{"formula": "In₂CTe", "sg": "R3m, rhombohedral", "xc": "PBE+D4", "volume [Å³ per atom]": 24.9}
{"formula": "Cd2SSe", "sg": "P3m1", "case": "+1.5% uniaxial strain along [0001], other dimensions held", "xc": "r²SCAN+D4", "computed E_g^dir [eV]": 1.155}
{"formula": "Re3Mn3Sn2", "sg": "Pm", "xc": "DFT-LDA", "average DOS within approximately ±0.2 eV of the Fermi level [states/eV per atom]": 0.824, "spin polarisation near the Fermi level [%]": 18.44, "largest atomic spin magnetic moment [μB]": 2.463}
{"formula": "Al₁₂As₉SbP₂", "sg": "Pm, monoclinic", "case": "under biaxial strain of -1.2% in the (010) plane", "xc": "GGA-PBE", "direction-averaged hole mass m_h (harmonic mean) [m_e]": 0.259, "E(ε) − E(0) [meV/atom]": 3.065, "mean biaxial stress (tension positive) [GPa]": -1.754}
{"formula": "Ga₂Fe₂BaO₇", "sg": "C2/c, monoclinic", "xc": "PBE+U", "E_f [eV/atom]": -2.22}
{"formula": "Zn₅CdO₆", "sg": "Pmm2, orthorhombic", "case": "under biaxial strain of +0.8% in the (001) plane", "xc": "GGA-PBE", "CBM effective mass [m_e]": 0.08}
{"formula": "Fe2PtPd", "sg": "P4/mmm", "case": "no spin", "xc": "GGA-PBE", "volume [Å³ per atom]": 12.9}
{"formula": "BiFeCl", "sg": "Pmn2₁, orthorhombic", "xc": "GGA-PBEsol", "average DOS within approximately ±0.2 eV of the Fermi level [states/eV per atom]": 0.803, "spin polarisation near the Fermi level [%]": -41.92, "largest atomic spin magnetic moment [μB]": 2.615}